First-principles data

Crystal, Symmetry, Method, Remark, Result
SnH3BrClF, Pnma, r²SCAN+D3(BJ), doubtful: the result may have an error that comes from the set-up or the analysis, effective mass of electrons 2.91 m₀
In2AuAgTe8, P-1, PET-MAD-S 1.6 (machine-learned potential), doubtful: it relaxed to a cell whose proportions differ from the given one's by over 8%, atomic volume 30.7 A^3/atom